Simulation summary

Sc2SiSe [R-3m] was studied in DFT (r2SCAN), where its colour CIELAB (L*) equals 70, its colour CIELAB (a*) equals 3, its colour CIELAB (b*) equals 3 and its colour CIELAB (C*) equals 4.
Within DFT (r2SCAN), the zirconium cobalt copper germanide Zr2CoCuGe2 [P3m1] is found to have a colour CIELAB (L*) of 78, a colour CIELAB (a*) of 0.00, a colour CIELAB (b*) of 4 and a colour CIELAB (C*) of 4.
Within DFT (r2SCAN), YNbSn [P4/nmm] is found to have a colour CIELAB (L*) of 77, a colour CIELAB (a*) of -3, a colour CIELAB (b*) of -2 and a colour CIELAB (C*) of 4.
the potassium uranium sulfide KUS2 [R-3m] was studied in r²SCAN+rVV10, where its colour CIELAB (L*) equals 36, its colour CIELAB (a*) equals 6, its colour CIELAB (b*) equals -11 and its colour CIELAB (C*) equals 13.